Simulation summary

Ga2B3N5 (space group Cm, monoclinic), Zn atom occupying a Ga lattice site (site 1 of 2), site fraction 1/6
functional: HSE06
calculated max. energy gap near EF: 3.816 eV
calculated HOMO-LUMO energy gap ΔEHL: 0.000 eV

fluorite-type NiSi2, (311)-oriented surface, 9.8 Å slab
functional: HSE06
remark: doubtful: it includes the strain energy of another functional's geometry
surface formation energy: 1.39 J m⁻²